First-principles data

Q: What does r²SCAN give for a film with its surfaces parallel to the (100) planes of silica (SiO2) (around 8 angstroms thick, outermost oxygen swapped out for selenium) (remark: doubtful)?
A: The electronic DOS in a window of about ±0.2 eV centered on the Fermi energy is 0.082 states/eV per atom.

Task: estimate the MACE-MPA-0 (machine-learned potential) result for v_O (q = 0) (next to 3 Ga and 1 Sc) in trigonal Sc2InGaO6 in P-3m1, trigonal (relative to the pure elements, supercell of 30 atoms).
Answer: defect formation energy 3.89 eV